DFT results

Compound; System; Functional; Remark; Result
Ir_2 cluster on the clean InP(110) surface; minimum-energy geometry found, adsorbate–surface reaction allowed; rev-vdW-DF2; "the same calculation in r2SCAN+rVV10 missed its lab check; an atom lies within the surface; it reacts with the surface, and a lower structure may well be missing"; energy gain per atom on clustering of isolated adatoms (positive if clustering is favourable) 0.25 eV
amorphous In-Zn-O with In:Zn = 1:1; "O atom (bonded to 2 In and 2 Zn; 3.24 Å from the defect) at an O vacancy (charge 0; the missing O was bonded to 2 In and 2 Zn; nearest metals In at 1.4 Å, Zn at 1.7 Å, In at 2.6 Å, Zn at 2.7 Å and Zn at 3.0 Å)"; r²SCAN; "such values missed their lab check; a learned potential made the glass; it may ionize in a larger cell"; "¹⁷O quadrupolar coupling constant C_Q 2.61 MHz; electric field gradient asymmetry parameter 0.66"
calcium at the Σ3 (111)[11̄0] symmetric tilt grain boundary in fcc copper; 1 solute atom per 0.66 nm²; r²SCAN; this method missed its lab check; lowest segregation energy, referenced to a substitutional site in bulk Cu (negative values favour segregation) 0.05 eV
bare hexagonal La2O3(0001); "surface O atom (bonded to 3 La, and to Ru of the adsorbate; 0.1 Å above the adsorbate-free surface's top heavy atom) beside intact adsorbed RuO4, coverage 0.83 per nm²"; r2SCAN ΔSCF on r2SCAN+rVV10 geometries; "its lab check passed, but had no case like this; the substrate's O line converged slowly"; O 1s core-level shift excluding final-state screening, relative to the same line of the substrate 0.57 eV